DFT results

La<sub>2</sub>Cu<sub>2</sub>O<sub>2</sub>TeSe (P4mm) by r2SCAN shifted to the HSE06 gap → n(E ⊥ c) at 589 nm 2.93, index of refraction along c at a wavelength of 589 nm 2.79